crystal; symmetry; system; functional; remark; result
ordered In0.25Al0.75P; P-43m; point defect Co(In), chemically ordered alloy; r2SCAN with HSE06 band edges; "less sure for a partly filled d or f shell; the host's gap may be too narrow; this method missed its lab check"; "charge-state transition level (+1/0) referenced to the VBM 0.39 eV; charge-state transition level (+1/0) under the CBM 2.02 eV; charge-state transition level (0/−1) referenced to the VBM 0.67 eV; charge-state transition level (0/−1) under the CBM 1.73 eV"
an adatom of Pd on free-standing monolayer 1T-SnSe2; -; -; r2SCAN+rVV10; "the adatom has sunk in, nearly as a split interstitial; such values missed their lab check"; "charge-state transition level (+1/0) referenced to the VBM 0.25 eV; charge-state transition level (+1/0) under the CBM 0.85 eV; ε(+1/0) vs. vacuum -6.08 eV"
platinum adatom on free-standing single-layer 1T-ZrSe2; -; -; dielectric-dependent range-separated hybrid r2SCAN; "depends on the cell's size; a charge is only barely stable; such values missed their lab check"; "charge-state transition level (−1/−2) referenced to the VBM 1.79 eV; charge-state transition level (−1/−2) under the CBM 0.04 eV; ε(-1/-2) vs. vacuum -4.71 eV"
monoclinic zirconium(IV) oxide; P21/c; Nb(Zr)–O(i), minimum-energy configuration at every charge state; r2SCAN; not checked against measurements; "charge-state transition level (−1/−2) referenced to the VBM 3.62 eV; pressure coefficient of the (-1/-2) transition level relative to the valence band maximum 23 meV/GPa; shift per unit pressure of the (-1/-2) trap depth measured from the conduction band edge, EC − ET -22 meV/GPa"